First-principles data

Calculations on the etch step (*Ge)GeH2F + H2O(g) → *GeH + GeH2F(OH)(g) (H2O breaking the last Ge-Ge back bond) on Ge(111), with one H on each top Ge atom (1.25 nm² cell) with transition-state theory on HSE06-D3(BJ)//r2SCAN+rVV10 (remark: r2SCAN+rVV10 missed its lab check on barriers) yield a log base 10 of the number of barrier crossings per second per open site from the gas at 25 °C and 1 Torr of -20.0, a log base 10 of the number of barrier crossings per second per open site from the gas at 250 °C and 1 Torr of -10.5, a log base 10 of the number of barrier crossings per second per open site from the gas at 600 °C and 1 Torr of -5.3, a base-10 logarithm of the first-order rate constant in s⁻¹ for reaction of the adsorbed reactant at 25 °C of -13.6 and a base-10 logarithm of the first-order rate constant in s⁻¹ for reaction of the adsorbed reactant at 250 °C of -2.5.
Calculations on the etch step (*O)2SiF2 + H(g) → (*O)SiHF2 + *O• (H• breaking the Si-O back bond, from the Si side; once the site has reacted with 1 HF) on amorphous SiO2 surface with a coverage of 4.1 OH/nm² (site with one Si having initial d(Si–F) = 1.57, 1.58 Å and d(Si–O) = 1.60, 1.61 Å, breaking the 1.61 Å bond, cell area 1.45 nm²) with transition-state theory on HSE06-D3(BJ)//r2SCAN+rVV10 with a CCSD(T) cluster correction (remark: this method missed its lab check on barriers; a lower path may exist; one patch of a glass that a learned potential made; one site of one small amorphous model; semilocal DFT tends to lower or remove radicals' barriers; the saddle may be that of another motion; the surface is metastable, as it has a lower form) yield a log base 10 of the number of barrier crossings per second per open site from the gas at 25 °C and 1 Torr of -47.1, a log base 10 of the number of barrier crossings per second per open site from the gas at 250 °C and 1 Torr of -24.7 and a log base 10 of the number of barrier crossings per second per open site from the gas at 600 °C and 1 Torr of -12.9.